gas-phase dissociative ionization e⁻ + ZrCl2(NMe2) → ZrCl(NMe2) + Cl⁺ + 2 e⁻ | ωB97M-V//ωB97X-D3(BJ) (remark: not checked against measurements; a ground state's spin is unsure) | thermodynamic energy threshold E_thr at 0 K: 18.48 eV
gas-phase dissociative electron attachment e⁻ + HfF2(NMe2) → HfF2 + NMe2⁻ | ωB97M-V//ωB97X-D3(BJ) (remark: not checked against measurements; the spin-orbit correction may lower a closed shell slightly too much) | thermodynamic energy threshold E_thr at 0 K: 3.33 eV
electron-impact dissociative attachment of CHFCl gas forming CHF and Cl⁻ | ωB97M-V//ωB97X-D3(BJ) (remark: not checked against measurements) | thermodynamic energy threshold E_thr at 0 K: -0.16 eV
process e⁻ + MgF(OH) → MgF + OH⁻ (dissociative attachment, gas phase) | CCSD(T)//ωB97X-D3(BJ) (remark: not checked against measurements) | thermodynamic energy threshold E_thr at 0 K: 2.93 eV
gas-phase ion-pair formation e⁻ + ScCl3(NCMe) → ScCl2(NCMe)⁺ + Cl⁻ + e⁻, NCMe: acetonitrile | B2GP-PLYP-D3(BJ)//ωB97X-D3(BJ) (remark: not checked against measurements) | thermodynamic energy threshold E_thr at 0 K: 7.57 eV
dipolar dissociation (DD) channel e⁻ + WCl2 → Cl⁻ + [WCl]⁺ + e⁻ (gas phase) | r2SCAN-D4//ωB97X-D3(BJ) (remark: not checked against measurements; a ground state's spin is unsure) | thermodynamic energy threshold E_thr at 0 K: 8.96 eV
gas-phase dissociative electron attachment e⁻ + TaCl4(StBu) → TaCl4 + StBu⁻ | r2SCAN-D4//ωB97X-D3(BJ) (remark: not checked against measurements) | thermodynamic energy threshold E_thr at 0 K: 0.84 eV
gas-phase dissociative attachment of an electron to [GaBr3]2 (ionic fragment: GaBr3⁻, neutral fragment: GaBr3) | ωB97M-V//ωB97X-D3(BJ) (remark: not checked against measurements) | thermodynamic energy threshold E_thr at 0 K: -1.13 eV
appearance of Cl⁺ from gaseous MoCl(CO)2 under electron impact (co-products: Mo(CO)2 + 2 e⁻) | B2GP-PLYP-D3(BJ)//ωB97X-D3(BJ) (remark: not checked against measurements; a ground state's spin is unsure) | thermodynamic energy threshold E_thr at 0 K: 17.06 eV
gas-phase ion-pair formation e⁻ + VO(OiPr)2 → V(OiPr)2⁺ + O⁻ + e⁻ | ωB97M-V//ωB97X-D3(BJ) (remark: not checked against measurements) | thermodynamic energy threshold E_thr at 0 K: 11.20 eV
the gas-phase dissociative electron attachment e⁻ + SiHEt → SiEt + H⁻ | B2GP-PLYP-D3(BJ)//ωB97X-D3(BJ) (remark: not checked against measurements) | thermodynamic energy threshold E_thr at 0 K: 2.57 eV
dissociative electron attachment to gas-phase MoO2Cl2(AsH3) yielding MoO2Cl(AsH3)⁻ + Cl | ωB97M-V//ωB97X-D3(BJ) (remark: not checked against measurements; a ground state's spin is unsure) | thermodynamic energy threshold E_thr at 0 K: 1.39 eV
electron-induced heterolytic dissociation Ru(CO)4(PH3) → Ru(CO)3(PH3)⁻ + CO⁺ in the gas phase | r2SCAN-D4//ωB97X-D3(BJ) (remark: not checked against measurements) | thermodynamic energy threshold E_thr at 0 K: 13.74 eV
gas-phase dissociative electron attachment e⁻ + toluene → Ph + CH3⁻ | PBE0-D3(BJ)//ωB97X-D3(BJ) (remark: not checked against measurements) | thermodynamic energy threshold E_thr at 0 K: 4.37 eV
appearance of Br⁺ from gaseous RhBr(CO)2 under electron impact (co-products: Rh(CO)2 + 2 e⁻) | CCSD(T)//ωB97X-D3(BJ) (remark: not checked against measurements) | thermodynamic energy threshold E_thr at 0 K: 14.92 eV
gas-phase dissociative electron attachment e⁻ + HfF(NMe2)3 → Hf(NMe2)3⁻ + F | r2SCAN-D4//ωB97X-D3(BJ) (remark: not checked against measurements) | thermodynamic energy threshold E_thr at 0 K: 6.96 eV
gas-phase dissociative electron attachment e⁻ + RhCp(SMe2) → Rh(SMe2) + Cp⁻ | B2GP-PLYP-D3(BJ)//ωB97X-D3(BJ) (remark: not checked against measurements; a ground state's spin is unsure) | thermodynamic energy threshold E_thr at 0 K: 1.39 eV
gas-phase dissociative electron attachment e⁻ + GeMeCl3 → GeMeCl2 + Cl⁻ | PBE0-D3(BJ)//ωB97X-D3(BJ) (remark: not checked against measurements) | thermodynamic energy threshold E_thr at 0 K: 0.45 eV
the gas-phase ion-pair formation e⁻ + Ta(NtBu)(NEtMe) → Ta(NtBu)⁻ + NEtMe⁺ (rearranged) + e⁻ | B2GP-PLYP-D3(BJ)//ωB97X-D3(BJ) (remark: not checked against measurements; spin-contaminated) | thermodynamic energy threshold E_thr at 0 K: 8.81 eV
dipolar dissociation (DD) channel e⁻ + NbH4 → H⁻ + [NbH3]⁺ + e⁻ (gas phase) | B2GP-PLYP-D3(BJ)//ωB97X-D3(BJ) (remark: not checked against measurements) | thermodynamic energy threshold E_thr at 0 K: 10.19 eV
the gas-phase dissociative ionization e⁻ + Si(iBu)Cl2 → Si(iBu)Cl⁺ + Cl + 2 e⁻ | B2GP-PLYP-D3(BJ)//ωB97X-D3(BJ) (remark: not checked against measurements) | thermodynamic energy threshold E_thr at 0 K: 11.44 eV
dipolar dissociation (DD) channel e⁻ + Al(SiCl3)Cl2 → Cl⁻ + [Al(SiCl3)Cl]⁺ + e⁻ (gas phase) | PBE0-D3(BJ)//ωB97X-D3(BJ) (remark: not checked against measurements) | thermodynamic energy threshold E_thr at 0 K: 8.53 eV
gas-phase dissociative ionization e⁻ + GeMe(OMe) → GeMe + OCH3⁺ (rearranged) + 2 e⁻ | B2GP-PLYP-D3(BJ)//ωB97X-D3(BJ) (remark: not checked against measurements) | thermodynamic energy threshold E_thr at 0 K: 11.09 eV
the gas-phase dissociative electron attachment e⁻ + Ir(EtCp)(cod) → Ir(cod)⁻ + EtCp, cod: 1,5-cyclooctadiene | PBE0-D3(BJ)//ωB97X-D3(BJ) (remark: not checked against measurements) | thermodynamic energy threshold E_thr at 0 K: 4.54 eV
gas-phase dissociative ionization e⁻ + GeH3(OiPr) → GeH2(OiPr)⁺ + H + 2 e⁻ | PBE0-D3(BJ)//ωB97X-D3(BJ) (remark: not checked against measurements) | thermodynamic energy threshold E_thr at 0 K: 10.45 eV
appearance of F⁺ from gaseous CFCl2I under electron impact (co-products: CCl2I + 2 e⁻) | CCSD(T)//ωB97X-D3(BJ) | thermodynamic energy threshold E_thr at 0 K: 21.72 eV
gas-phase dissociative electron attachment e⁻ + 2-C5F8 → CF3CCCF2CF2 + F⁻, parent molecule: octafluoro-2-pentyne | B2GP-PLYP-D3(BJ)//ωB97X-D3(BJ) (remark: not checked against measurements) | thermodynamic energy threshold E_thr at 0 K: 1.85 eV
gas-phase dissociative ionization e⁻ + HfCl2(OEt) → HfCl(OEt) + Cl⁺ + 2 e⁻ | r2SCAN-D4//ωB97X-D3(BJ) (remark: not checked against measurements; the spin-orbit correction may lower a closed shell slightly too much) | thermodynamic energy threshold E_thr at 0 K: 18.46 eV
electron-impact dissociative attachment of AsHI gas forming AsI and H⁻ | B2GP-PLYP-D3(BJ)//ωB97X-D3(BJ) (remark: not checked against measurements) | thermodynamic energy threshold E_thr at 0 K: 2.15 eV
the gas-phase ion-pair formation e⁻ + Ir(acac)(chd) → Ir(chd)⁺ + acac⁻ + e⁻, acac: acetylacetonato, chd: 1,3-cyclohexadiene | ωB97M-V//ωB97X-D3(BJ) (remark: not checked against measurements) | thermodynamic energy threshold E_thr at 0 K: 8.49 eV
appearance of F⁺ from gaseous PdF3 under electron impact (co-products: PdF2 + 2 e⁻) | ωB97M-V//ωB97X-D3(BJ) (remark: not checked against measurements; a ground state's spin is unsure) | thermodynamic energy threshold E_thr at 0 K: 19.19 eV
gas-phase dissociative ionization e⁻ + SiCl2(SMe2) → SiCl2 + Me2S⁺ + 2 e⁻ | B2GP-PLYP-D3(BJ)//ωB97X-D3(BJ) (remark: not checked against measurements) | thermodynamic energy threshold E_thr at 0 K: 9.31 eV